stannite CZTSe, -2.4% [110] uniaxial strain | PBEsol | mean lateral strain ε$_{lat}$: 0.775 %
S2 Sn1 Sr1 in No. 6 | r2SCAN (remark: doubtful: the gap is so narrow that the bands may be inverted) | hole effective mass (harmonic mean over directions): 0.093 m_0